Simulation summary

crystal & symmetry & theory & energy above hull [meV/atom] & density [g/cm³] \\
\hline
LiCoPdF6 & P42nm & r2SCAN+U & 18 & 4.64 \\